Computed values

Calculations on WY6O12 (#148) (under uniaxial strain of +1% in the [0001] direction) with DFT-PBEsol (remark: doubtful) yield a mean electron effective mass of 5.08 m_e.
Calculations on AgCo7 (#225) (keeping the Rh7Ag lattice) with r2SCAN+rVV10 yield a density of states within about 0.2 eV of the Fermi level of 0.999 states/eV per atom, a spin polarisation near the Fermi level of -70.02 % and a largest spin moment on one atom of 2.094 μB.
Calculations on CuPtZr4 (#97) (-1% (100) biaxial strain) with DFT-r2SCAN yield a density of states within about 0.2 eV of the Fermi level of 0.994 states/eV per atom, an energy relative to the unstrained cell of 1.822 meV/atom and a mean in-plane stress, positive in tension of -1.398 GPa.
With DFT-PBEsol, we obtain for CdSn3S4 (#221) (-1.6% (001) biaxial strain) a volume of 21.9 Å³/atom.
Calculations on Cd3Zn3TeS3Se2 (Cm) with DFT-HSE06 yield a calculated band gap of 1.73 eV.
Calculations on ZrCaSiGeO7 (#1) (-0.8% (001) biaxial strain) with rigid-ion Morse (force field) yield an energy relative to the unstrained cell of 1.303 meV/atom and a mean in-plane stress, positive in tension of -2.004 GPa.
With DFT-PBEsol, we obtain for Hg4Cd2Se3Te3 (#156) an elastic constant C44 of 12.23 GPa, a Poisson's ratio (Hill average) of 0.361, a longitudinal speed of sound in a polycrystal of 2.988 km/s, a transverse speed of sound in a polycrystal of 1.395 km/s and an elastic Debye temperature of 148.0 K.
Calculations on NiCuNb (#28) with DFT-HSE06 yield a density of states within about 0.4 eV of the Fermi level of 0.964 states/eV per atom.